{"compound": "(111) face of platinum with one scandium atom incorporated substitutionally in its first atomic layer", "method": "rev-vdW-DF2", "z(Sc) − z(top atoms of clean surface) [Å]": 0.13, "Sc displacement from the ideal lattice site [Å]": 0.13, "closest scandium–platinum contact distance [Å]": 2.79, "Bader net atomic charge Q(Sc) [e]": 1.61, "maximum host-atom displacement Δr_max [Å]": 0.07}
{"compound": "TiN(100) surface with one N atom 2.1 Å below it replaced by Sc", "system": "relaxed Sc position: off-site", "method": "rev-vdW-DF2", "remark": "run without spin, though it may be magnetic; metastable, as a structure with a displaced host atom lies over 1 eV lower", "z(Sc) − z(top atoms of clean surface) [Å]": -2.58, "Sc displacement from the ideal lattice site [Å]": 0.90, "closest scandium–titanium contact distance [Å]": 2.15, "closest scandium–nitrogen contact distance [Å]": 2.26, "Bader net atomic charge Q(Sc) [e]": 0.53, "maximum host-atom displacement Δr_max [Å]": 0.47}
{"compound": "substitutional scandium impurity on a host site 0.7 Å below the stepped (321) face of molybdenum", "method": "rev-vdW-DF2", "z(Sc) − z(top atoms of clean surface) [Å]": -0.35, "Sc displacement from the ideal lattice site [Å]": 0.40, "closest scandium–molybdenum contact distance [Å]": 2.81, "Bader net atomic charge Q(Sc) [e]": 1.20, "maximum host-atom displacement Δr_max [Å]": 0.18}
{"compound": "substitutional Sc at a top-layer Si site of the Si-terminated TaSi₂(10-12) surface", "method": "rev-vdW-DF2", "z(Sc) − z(top atoms of clean surface) [Å]": 0.51, "Sc displacement from the ideal lattice site [Å]": 0.66, "closest scandium–silicon contact distance [Å]": 2.69, "closest scandium–tantalum contact distance [Å]": 2.87, "Bader net atomic charge Q(Sc) [e]": 1.09, "maximum host-atom displacement Δr_max [Å]": 0.17}
{"compound": "Al-terminated Al₃Ti(110) with one Ti atom 1.3 Å below the surface replaced by Sc", "method": "rev-vdW-DF2", "z(Sc) − z(top atoms of clean surface) [Å]": -1.09, "Sc displacement from the ideal lattice site [Å]": 0.16, "closest scandium–aluminum contact distance [Å]": 2.75, "Bader net atomic charge Q(Sc) [e]": 1.14, "maximum host-atom displacement Δr_max [Å]": 0.13}